{"formula": "Au3Sn", "sg": "Pm-3m", "xc": "PET-OMat-S (machine-learned potential)", "volume [Å³ per atom]": 20}
{"formula": "rutile titanium dioxide", "case": "(001)-plane biaxial strain: +2.25%, cell clamped out of plane", "xc": "Buckingham (force field)", "remark": "without LO-TO splitting", "highest zone-center phonon frequency [cm⁻¹]": 793, "experimental value": "unstrained TiO2 (rutile, P42/mnm): highest zone-centre phonon = 24.78 THz (B2g mode, Raman scattering)"}